First-principles data

When a Mg monomer at a close-packed step on Al(100) is calculated with PBEsol (remark: the same calculation in r2SCAN+rVV10 missed its lab check on metal adatoms), the Ead at the lower side of the step edge (isolated-atom reference, negative = stable) is -1.694 eV.
We ran r2SCAN on Pt at the Σ5 (210)[001] symmetric tilt grain boundary in fcc Cu (substituting for Cu 2.6 Å from the boundary plane, one solute atom per 0.86 nm²) (remark: this method missed its lab check) and found that its energy change on moving the solute from a substitutional site in bulk Cu to the segregation site is 0.02 eV.
We ran PBEsol ΔSCF on r²SCAN+rVV10 geometries on a surface In atom (bonded to 3 P, and to O of the adsorbate; 0.5 Å below the adsorbate-free surface's top heavy atom) beside intact adsorbed H2O2 on clean InP(110) surface (surface coverage 0.68 nm⁻²) (remark: its lab check passed, but had no case like this; its calibration, in a metal, may not carry over; at best metastable, as a reacted form is lower) and found that its binding energy Eb of the indium 3d5/2 level with respect to the vacuum level of the surface without adsorbates (calibrated to one measured line) is 449.25 eV.
We ran r2SCAN on the point defect P_O in α-alumina (charge +1, C1 symmetry, atom: the defect's P, with 1 O and 3 Al as neighbours) and found that its highest local vibrational mode (LVM) frequency with only this atom allowed to move is 600 cm-1, its middle principal Einstein frequency of the atom with the rest of the lattice held fixed is 492 cm-1 and its Einstein wavenumber along the softest principal axis (all other atoms fixed) is 351 cm-1.
We ran r²SCAN molecular dynamics on one impact of a neutral 25 eV Xe atom on bare Si(100), with buckled dimers (p(2×2)) (incident along the normal, on a line that passes 1.79 Å from Si at the top and 0.84 Å from Si 1.4 Å below the top, slab at 0 K, depths below the host's highest atom, negative above it) (remark: one trajectory, not a mean) and found that its depth of the incident particle at 64.5 fs is -0.19 angstrom, its depth of the incident particle at 70.3 fs is 0.06 angstrom, its depth of the incident particle at 223.3 fs is 2.62 angstrom, its depth of the incident particle at 433.3 fs is 1.57 angstrom, its depth of the incident particle at 601.3 fs is -0.65 angstrom and its depth of the incident particle at 787.3 fs is -3.74 angstrom.
When an O atom (bonded to 2 Ga and 1 Zn; 2.86 Å from the defect) at interstitial H (charge -1; as H on metal; nearest metals Zn at 1.7 Å, In at 1.8 Å, In at 2.6 Å, In at 3.3 Å and Ga at 3.7 Å) in In-Ga-Zn oxide (amorphous, 3:2:1 metal atomic ratio) is calculated with r2SCAN (remark: such values missed their lab check; a learned potential made the glass; usually not the lowest form at this charge), the ¹⁷O quadrupolar coupling constant C_Q is 4.96 MHz and the asymmetry parameter of the nuclear quadrupole interaction is 0.60.
We ran DD-PBE0 on HSE06 geometries on S_N–S_N in AlN (aluminum nitride) (charge -1, spin 1/2, about Cs symmetry, nucleus: N with 4 Al at 1.85 to 1.91 Å, 3.25 Å from the atom with the most spin) and found that its a_iso(¹⁴N) is 32.0 MHz, its ¹⁴N anisotropic hyperfine constant b (A∥ = a + 2b) is 2.21 MHz, its e²Qq/h (¹⁴N) is -0.25 MHz and its spin-up minus spin-down electron count in the atom's Voronoi cell is 0.062 electrons.
We ran r²SCAN on HSE06 geometries on P_C–Ti_Si in 4H-silicon carbide (4H polytype, charge 0, spin 1/2, on the quasi-cubic site of C and the quasi-cubic site of Si, about Cs symmetry, nucleus: C with 3 Si at 1.83 to 1.84 Å and 1 Ti at 2.04 Å, 2.04 Å from the atom with the most spin, mean of 2 alike) (remark: not fully relaxed) and found that its spin-up minus spin-down electron count in the atom's Voronoi cell is 0.028 electrons.
When an O atom (neighbours In at 2.04 Å (which has 5 O), In at 2.12 Å (5 O), In at 2.27 Å (6 O), Zn at 2.35 Å (5 O); 2.58 Å from the defect) at an O vacancy (charge +2; the missing O was bonded to 3 In and 1 Zn; nearest metals Zn at 2.1 Å, In at 2.4 Å, In at 2.5 Å, In at 2.6 Å and In at 3.1 Å) in a-InZnO (In:Zn = 5:1) (1 eV broadening, energies calibrated against the measured ZnO peak) is calculated with r²SCAN with a full core hole (remark: not checked against measurements; a learned potential made the glass), the O K-edge XANES peak height (absolute cross section, peak 1 of 3) is 1.08 Mb, the O K-edge XANES peak height (absolute cross section, 2nd of 3 peaks) is 0.68 Mb and the σ_abs at the 3rd of 3 O K-edge peaks is 0.62 Mb.
We ran r2SCAN on N on As's site next to S on As's site in zinc-blende GaAs in F-43m (charge +1, Cs symmetry, local vibrational mode: the highest of 3) (remark: the cell may be too small) and found that its harmonic wavenumber shift Δν for ¹⁵N-for-¹⁴N substitution at the defect's nitrogen atom is -15.0 cm-1.
We ran PBE0-D3(BJ)//ωB97X-D3(BJ) on the homogeneous gas reaction in which CuCl oxidatively adds HBr to afford CuHBrCl (remark: the same calculation in ωB97M-V missed its lab check on transition metals' reaction enthalpies; a species has a lower, rearranged form; a species is a high-lying triplet, not what would really form) and found that its enthalpy change of the reaction at 298 K is 138.9 kJ mol⁻¹.
When a Ga atom (neighbours O at 1.79, 1.81 and 1.90 Å; H at 1.69 Å; nearest metal Ga at 3.11 Å; 1.69 Å from the defect) at an O vacancy holding two H (charge +2; as one H on metal and a hydroxyl; the missing O was bonded to 2 In and 1 Ga; nearest metals Ga at 1.8 Å, In at 2.1 Å, In at 2.5 Å, Ga at 2.9 Å and Zn at 3.1 Å) in In-Ga-Zn oxide (amorphous, 2:3:1 metal atomic ratio) is calculated with r2SCAN (remark: such values missed their lab check; a learned potential made the glass; the sign means little, as η is near 1), the C_Q (e²qQ/h) of ⁷¹Ga is -24.4 MHz and the asymmetry parameter of the nuclear quadrupole interaction is 1.
When the reaction OH* + EtOH → OEt* + H2O (surface group's replacement) on hydroxylated wz-ZnO(0001) with 5.6 bridging OH per nm² (slab model with a 1.08 nm² lateral cell) is calculated with rev-vdW-DF2//r²SCAN+rVV10 (remark: not checked against measurements; the polar slab has an unscreened field), the E_rxn at the most stable site found (separated products vs. separated reactants) is -0.19 eV.
We ran ωB97M-V//ωB97X-D3(BJ) on the gas-phase dissociative ionization e⁻ + Mg(NMe2)2 → Mg(NMe2) + NMe2⁺ (rearranged) + 2 e⁻ (remark: not checked against measurements) and found that its 0 K thermochemical limit for the reaction is 8.67 eV.
We ran HSE06 on r²SCAN geometries on a Zn atom (neighbours O at 1.86, 1.94, 2.05 and 2.12 Å; nearest metal Zn at 2.71 Å; 2.72 Å from the defect) at an O vacancy (charge +2; the missing O was bonded to 2 In, 1 Ga and 1 Zn; nearest metals In at 2.1 Å, Ga at 2.4 Å, In at 2.7 Å, Zn at 2.7 Å and In at 3.5 Å) in In-Ga-Zn oxide (amorphous, 2:1:1 metal atomic ratio) (remark: such values missed their lab check; a learned potential made the glass) and found that its QCC C_Q for Zn-67 is -27.9 MHz and its asymmetry parameter of the nuclear quadrupole interaction is 0.83.
We ran r2SCAN on an O vacancy near the interface of a HfO2 and SiO2 bilayer on Si(110), HfO2 outermost (0.1 Å into the amorphous HfO2 from interface 2, the first interface of SiO2 with HfO2, total charge +1, reaction: H in the O vacancy → the vacancy + H on a nearby anion) (remark: one path at one site in one model; an end point may not be fully relaxed; the path dips below its end; only H's modes are counted; not checked against measurements) and found that its zero-point energy contribution to the forward reaction barrier for hydrogen (¹H) is -0.084 eV, its ZPE(TS) − ZPE(initial state), D isotope is -0.060 eV, its zero-point energy correction to the reverse barrier for hydrogen is -0.155 eV, its ZPE correction to the reverse activation energy (D) is -0.109 eV, its zero-point energy contribution to ΔE of reaction, with hydrogen is 0.070 eV and its change in reaction energy due to zero-point energy, deuterated is 0.050 eV.